Simulation summary

| Compound | Symmetry | Theory | Remark | ΔH_mix relative to LiNbO3 (R-3) and LiTaO3 (R-3) [meV per atom] |
|---|---|---|---|---|
| Li2TaNbO6 | R3 | LDA (VWN) | doubtful: it includes the strain energy of another functional's geometry | 0.634 |